DFT (LDA) gives CsRbLi2S2 in P4mm, No. 99 a hole conductivity effective mass (directional harmonic mean) of 1.030 mₑ.
DFT (PBEsol) gives InGa3Ge4O14 in R-3m, No. 166 (remark: doubtful) a hole conductivity effective mass (directional harmonic mean) of 1.706 mₑ.
DFT (r2SCAN) predicts that AlVO4 in Fd-3m, No. 227 has a hole conductivity effective mass (directional harmonic mean) of 1.425 mₑ.
DFT (r2SCAN) gives ZnInPS in R3m, No. 160 a hole conductivity effective mass (directional harmonic mean) of 0.252 mₑ.
SCAN gives CdBe5S4Te2 in P3m1, No. 156 a hole conductivity effective mass (directional harmonic mean) of 0.355 mₑ.
DFT (r2SCAN) predicts that In3Al2As3P2 in R3m, No. 160 has a hole conductivity effective mass (directional harmonic mean) of 0.188 mₑ.
SCAN+rVV10 gives TiSnPtSe6 in P312 a hole conductivity effective mass (directional harmonic mean) of 0.554 mₑ.
r²SCAN+SOC gives La2CF2 in P-3m1, No. 164 (remark: doubtful) a hole conductivity effective mass (directional harmonic mean) of 2.708 mₑ.
DFT (r2SCAN) gives In2GaAl3Sb6 in P3m1, No. 156 (remark: doubtful: the gap is so narrow that the bands may be inverted) a hole conductivity effective mass (directional harmonic mean) of 0.120 mₑ.
DFT (r2SCAN) predicts that BaPdS2O6 in C2/c, No. 15 has a hole conductivity effective mass (directional harmonic mean) of 1.987 mₑ.
DFT (PBEsol) predicts that Pb3GeSSe3 in Cm, No. 8 (remark: doubtful) has a hole conductivity effective mass (directional harmonic mean) of 0.419 mₑ.
MVS predicts that CsNaCdO2 in C2/m, No. 12 (remark: doubtful) has a hole conductivity effective mass (directional harmonic mean) of 1.672 mₑ.